{"compound": "tetragonal Lu2MnSe4", "space_group": "I41/amd, No. 141", "system": "Lu-site Hf, 1/8 substitution", "method": "hybrid DFT (HSE06)", "remark": "doubtful: the moment doesn't fit the electron count, so bands are partly filled on this k-mesh", "theoretical widest gap near the Fermi level [eV]": 1.276, "theoretical gap between filled and empty levels [eV]": 0.000, "net spin moment of the cell [μB]": 19.5, "largest spin moment on one atom [μB]": 4.461}